According to TASK, a sheet of Sn2S3Se (C2/m) (1 layer) has a VBM depth below vacuum of 6.71 eV.